Simulation summary

Compound; System; Method; Remark; Result
amorphous mixed oxide of indium, gallium and zinc in the atomic proportions 2:3:1; "O atom (bonded to 1 In, 1 Ga and 1 Zn; 3.57 Å from the defect) at an O vacancy holding one H (charge +1; as H on metal; the missing O was bonded to 1 In, 2 Ga and 1 Zn; nearest metals Ga at 1.8 Å, Zn at 2.2 Å, In at 2.4 Å, Ga at 3.1 Å and Zn at 3.5 Å)"; LAK on r2SCAN geometries; "such values missed their lab check; a learned potential made the glass; includes a lasting rearrangement of the glass"; quadrupole coupling C_Q of ¹⁷O 3.73 MHz
amorphous In-Zn-O with In:Zn = 1:5; O atom (bonded to 4 Zn at 1.92 to 1.97 Å), defect-free, quenched sample 4; HSE06 on r2SCAN geometries; "such values missed their lab check; a learned potential made the glass"; quadrupole coupling C_Q of ¹⁷O 1.60 MHz
amorphous mixed oxide of indium, gallium and zinc in the atomic proportions 2:1:3; "O atom (bonded to 2 In and 2 Zn; 2.66 Å from the defect) at an O vacancy holding two H (charge 0; as two H on metals; the missing O was bonded to 3 In and 1 Zn; nearest metals In at 2.0 Å, Zn at 2.3 Å, In at 2.5 Å, In at 2.5 Å and Zn at 2.6 Å)"; r2SCAN; "such values missed their lab check; a learned potential made the glass"; "quadrupole coupling C_Q of ¹⁷O 1.30 MHz; field-gradient asymmetry η 0.27"
amorphous Ga-Zn oxide (Ga:Zn = 5:1); O atom (bonded to 3 Ga at 1.84 to 1.88 Å), defect-free, quenched sample 6; r2SCAN; "such values missed their lab check; a learned potential made the glass"; "quadrupole coupling C_Q of ¹⁷O 5.48 MHz; field-gradient asymmetry η 0.27"
amorphous In-Zn oxide (In:Zn = 5:1); "O atom (neighbours Zn at 1.97 Å (which has 4 O), In at 2.12 Å (6 O), In at 2.21 Å (6 O), In at 2.29 Å (3 O); 3.16 Å from the defect) at an O vacancy (charge 0; the missing O was bonded to 3 In; nearest metals In at 1.6 Å, In at 1.9 Å, In at 2.1 Å, In at 3.6 Å and In at 3.6 Å)"; HSE06 on r2SCAN geometries; "such values missed their lab check; a learned potential made the glass; the sign means little, as η is near 1"; "quadrupole coupling C_Q of ¹⁷O -2.15 MHz; field-gradient asymmetry η 0.89"
amorphous In-Zn-O with In:Zn = 2:1; "O atom (bonded to 3 In and 1 Zn; 2.52 Å from the defect) at an O vacancy (charge +2; the missing O was bonded to 2 In and 1 Zn; nearest metals In at 2.1 Å, Zn at 2.4 Å, In at 3.0 Å, Zn at 3.0 Å and In at 3.2 Å)"; HSE06 on r2SCAN geometries; "such values missed their lab check; a learned potential made the glass; includes a lasting rearrangement of the glass"; quadrupole coupling C_Q of ¹⁷O 4.41 MHz
amorphous In-Ga-O with In:Ga = 3:1; "O atom (bonded to 4 In; 2.56 Å from the defect) at an O vacancy holding two H (charge 0; as two H on metals; the missing O was bonded to 4 In; nearest metals In at 2.2 Å, In at 2.2 Å, In at 2.2 Å, In at 2.4 Å and In at 3.7 Å)"; HSE06 on r2SCAN geometries; "such values missed their lab check; a learned potential made the glass"; quadrupole coupling C_Q of ¹⁷O -1.84 MHz
amorphous mixed oxide of indium, gallium and zinc in the atomic proportions 1:1:4; "O atom (bonded to 1 Ga and 2 Zn; 3.42 Å from the defect) at an O vacancy (charge +2; the missing O was bonded to 1 In, 1 Ga and 2 Zn; nearest metals Zn at 2.1 Å, Zn at 2.3 Å, Ga at 2.3 Å, In at 2.6 Å and Ga at 2.9 Å)"; LAK on r2SCAN geometries; "such values missed their lab check; a learned potential made the glass"; quadrupole coupling C_Q of ¹⁷O 4.47 MHz
amorphous InGaZnO₄ quenched at 3 K/ps; "O atom (bonded to 2 In and 2 Ga; 3.26 Å from the defect) at interstitial H (charge +1; as a hydroxyl; nearest metals Ga at 2.4 Å, Zn at 2.5 Å, In at 2.9 Å, Zn at 3.0 Å and Ga at 3.3 Å)"; r2SCAN; "such values missed their lab check; a learned potential made the glass; the sign means little, as η is near 1"; "quadrupole coupling C_Q of ¹⁷O 2.41 MHz; field-gradient asymmetry η 0.92"
amorphous In-Ga-Zn oxide (In:Ga:Zn = 3:2:1); O atom (bonded to 2 In, 1 Ga and 1 Zn at 1.95 to 2.28 Å), defect-free, quenched sample 3; r2SCAN; "such values missed their lab check; a learned potential made the glass"; "quadrupole coupling C_Q of ¹⁷O 1.43 MHz; field-gradient asymmetry η 0.34"
amorphous In-Ga-O with In:Ga = 2:1; O atom (bonded to 3 In and 1 Ga at 1.91 to 2.46 Å), defect-free, quenched sample 4; HSE06 on r2SCAN geometries; "such values missed their lab check; a learned potential made the glass; the sign means little, as η is near 1"; quadrupole coupling C_Q of ¹⁷O 2.26 MHz
amorphous mixed oxide of indium, gallium and zinc in the atomic proportions 10:1:1; "O atom (neighbours Ga at 1.88 Å (which has 4 O), Zn at 1.97 Å (4 O), In at 2.22 Å (5 O), In at 2.33 Å (5 O); 2.85 Å from the defect) at interstitial H (charge -1; as H on metal; nearest metals In at 1.8 Å, Zn at 2.7 Å, In at 2.9 Å, In at 3.3 Å and Ga at 3.3 Å)"; LAK on r2SCAN geometries; "such values missed their lab check; a learned potential made the glass; the structure isn't a minimum in HSE06; usually not the lowest form at this charge"; "quadrupole coupling C_Q of ¹⁷O -2.56 MHz; field-gradient asymmetry η 0.23"
amorphous mixed oxide of indium, gallium and zinc in the atomic proportions 5:1:6; O atom (bonded to 2 In and 2 Zn at 1.95 to 2.16 Å), defect-free, quenched sample 5; r2SCAN; "such values missed their lab check; a learned potential made the glass"; "quadrupole coupling C_Q of ¹⁷O 0.76 MHz; field-gradient asymmetry η 0.75"
amorphous In-Zn-O with In:Zn = 1:2; O atom (bonded to 3 In and 1 Zn at 1.99 to 2.47 Å), defect-free, quenched sample 3; r2SCAN; "such values missed their lab check; a learned potential made the glass"; "quadrupole coupling C_Q of ¹⁷O 1.05 MHz; field-gradient asymmetry η 0.60"
amorphous mixed oxide of indium, gallium and zinc in the atomic proportions 3:1:1; "O atom (bonded to 3 In and 1 Ga; 3.28 Å from the defect) at interstitial H (charge -1; as a hydroxyl; nearest metals Ga at 2.5 Å, In at 2.7 Å, Ga at 2.7 Å, In at 2.9 Å and Ga at 3.1 Å)"; LAK on r2SCAN geometries; "such values missed their lab check; a learned potential made the glass; it may ionize in a larger cell; metals trap two of the electrons, and in HSE06 such forms are almost never as stable as charge +1; includes a lasting rearrangement of the glass"; quadrupole coupling C_Q of ¹⁷O 1.48 MHz
glassy Ga₂O₃; "O atom (bonded to 3 Ga; 3.54 Å from the defect) at interstitial H (charge -1; as a hydroxyl; nearest metals Ga at 2.5 Å, Ga at 2.5 Å, Ga at 2.7 Å, Ga at 3.2 Å and Ga at 3.2 Å)"; HSE06 on r2SCAN geometries; "such values missed their lab check; a learned potential made the glass; metals trap two of the electrons"; quadrupole coupling C_Q of ¹⁷O 5.77 MHz
amorphous Ga-Zn-O with Ga:Zn = 1:5; "O atom (bonded to 1 Ga and 2 Zn; 2.88 Å from the defect) at interstitial H (charge -1; as H on metal; nearest metals Zn at 1.6 Å, Zn at 1.7 Å, Zn at 3.1 Å, Zn at 3.5 Å and Ga at 3.5 Å)"; r2SCAN; "such values missed their lab check; a learned potential made the glass; usually not the lowest form at this charge; includes a lasting rearrangement of the glass"; "quadrupole coupling C_Q of ¹⁷O 5.54 MHz; field-gradient asymmetry η 0.87"
amorphous In-Ga-O with In:Ga = 1:5; "O atom (bonded to 3 Ga; 3.76 Å from the defect) at interstitial H (charge +1; as a hydroxyl; nearest metals Ga at 2.5 Å, In at 2.6 Å, Ga at 2.6 Å, In at 2.6 Å and Ga at 2.7 Å)"; HSE06 on r2SCAN geometries; "such values missed their lab check; a learned potential made the glass"; quadrupole coupling C_Q of ¹⁷O 6.94 MHz
amorphous Ga-Zn oxide (Ga:Zn = 1:1); "O atom (bonded to 2 Ga and 2 Zn; to 2 Ga and 1 Zn without the defect; 2.81 Å from the defect) at an O vacancy (charge +2; the missing O was bonded to 4 Zn; nearest metals Zn at 1.8 Å, Zn at 2.1 Å, Zn at 2.4 Å, Zn at 2.5 Å and Ga at 3.0 Å)"; HSE06 on r2SCAN geometries; "such values missed their lab check; a learned potential made the glass"; quadrupole coupling C_Q of ¹⁷O 4.33 MHz
amorphous In-Zn-O with In:Zn = 1:1; O atom (bonded to 3 In at 2.05 to 2.21 Å), defect-free, quenched sample 7; r2SCAN; "such values missed their lab check; a learned potential made the glass"; "quadrupole coupling C_Q of ¹⁷O 5.17 MHz; field-gradient asymmetry η 0.25"
amorphous In2O3; "O atom (bonded to 3 In; 3.08 Å from the defect) at an O vacancy with one H 3.3 Å away (charge -1; as H on metal; the missing O was bonded to 3 In; the metals nearest to the vacant site are In at 1.4 Å, In at 1.9 Å, In at 2.3 Å, In at 3.1 Å and In at 3.8 Å)"; LAK on r2SCAN geometries; "such values missed their lab check; a learned potential made the glass; metals trap two of the electrons, and in HSE06 such forms are almost never as stable as charge +1"; quadrupole coupling C_Q of ¹⁷O 3.38 MHz
amorphous mixed oxide of indium, gallium and zinc in the atomic proportions 1:4:1; O atom (bonded to 3 Ga at 1.82 to 2.03 Å), defect-free, quenched sample 4; r2SCAN; "such values missed their lab check; a learned potential made the glass"; "quadrupole coupling C_Q of ¹⁷O -4.15 MHz; field-gradient asymmetry η 0.56"
amorphous Ga-Zn-O with Ga:Zn = 2:1; O atom (bonded to 2 Ga and 1 Zn at 1.84 to 2.01 Å), defect-free, quenched sample 5; r2SCAN; "such values missed their lab check; a learned potential made the glass"; "quadrupole coupling C_Q of ¹⁷O 6.08 MHz; field-gradient asymmetry η 0.18"
amorphous In-Ga oxide (In:Ga = 1:1); O atom (bonded to 2 In and 1 Ga at 1.83 to 2.14 Å), defect-free, quenched sample 7; HSE06 on r2SCAN geometries; "such values missed their lab check; a learned potential made the glass"; quadrupole coupling C_Q of ¹⁷O 4.46 MHz
amorphous mixed oxide of indium, gallium and zinc in the atomic proportions 4:1:1; "O atom (bonded to 1 In and 2 Zn; 3.66 Å from the defect) at an O vacancy holding one H (charge +1; as H on metal; the missing O was bonded to 2 In, 1 Ga and 1 Zn; nearest metals Ga at 1.9 Å, In at 2.3 Å, Zn at 2.5 Å, In at 2.7 Å and In at 3.9 Å)"; r2SCAN; "such values missed their lab check; a learned potential made the glass"; "quadrupole coupling C_Q of ¹⁷O 5.22 MHz; field-gradient asymmetry η 0.28"
amorphous In-Ga-O with In:Ga = 1:2; O atom (bonded to 2 In and 1 Ga at 1.83 to 2.10 Å), defect-free, quenched sample 8; HSE06 on r2SCAN geometries; "such values missed their lab check; a learned potential made the glass"; quadrupole coupling C_Q of ¹⁷O 6.12 MHz
amorphous mixed oxide of indium, gallium and zinc in the atomic proportions 1:1:2; "O atom (bonded to 1 In and 3 Zn; 3.91 Å from the defect) at interstitial H (charge -1; as a hydroxyl; nearest metals Zn at 2.4 Å, Zn at 2.5 Å, Zn at 2.6 Å, Zn at 2.7 Å and In at 2.8 Å)"; r2SCAN; "such values missed their lab check; a learned potential made the glass; it may ionize in a larger cell; metals trap two of the electrons, and in HSE06 such forms are almost never as stable as charge +1"; "quadrupole coupling C_Q of ¹⁷O 4.13 MHz; field-gradient asymmetry η 0.17"
amorphous mixed oxide of indium, gallium and zinc in the atomic proportions 5:1:3; O atom (bonded to 2 In and 1 Zn at 2.00 to 2.08 Å), defect-free, quenched sample 5; r2SCAN; "such values missed their lab check; a learned potential made the glass"; "quadrupole coupling C_Q of ¹⁷O 5.54 MHz; field-gradient asymmetry η 0.32"
amorphous Ga-Zn-O with Ga:Zn = 1:2; O atom (bonded to 1 Ga and 2 Zn at 1.86 to 1.94 Å), defect-free, quenched sample 7; HSE06 on r2SCAN geometries; "such values missed their lab check; a learned potential made the glass"; quadrupole coupling C_Q of ¹⁷O 5.12 MHz
amorphous In-Ga-Zn oxide (In:Ga:Zn = 1:2:1); "O atom (bonded to 1 In and 2 Ga; 3.27 Å from the defect) at an O vacancy with one H 3.9 Å away (charge -1; as H on metal; the missing O was bonded to 2 Ga and 1 Zn; the metals nearest to the vacant site are Ga at 1.3 Å, Ga at 2.1 Å, In at 2.1 Å, Ga at 3.3 Å and Ga at 3.4 Å)"; HSE06 on r2SCAN geometries; "such values missed their lab check; a learned potential made the glass; metals trap two of the electrons, and in HSE06 such forms are almost never as stable as charge +1"; quadrupole coupling C_Q of ¹⁷O 6.50 MHz
amorphous In-Ga-Zn oxide (In:Ga:Zn = 1:3:6); "O atom (bonded to 1 In, 1 Ga and 1 Zn; 2.85 Å from the defect) at an O vacancy holding one H (charge +1; as H on metal; the missing O was bonded to 1 Ga and 3 Zn; nearest metals Zn at 1.8 Å, Zn at 1.8 Å, Zn at 2.7 Å, Zn at 2.9 Å and Ga at 2.9 Å)"; r2SCAN; "such values missed their lab check; a learned potential made the glass; includes a lasting rearrangement of the glass"; "quadrupole coupling C_Q of ¹⁷O 5.75 MHz; field-gradient asymmetry η 0.66"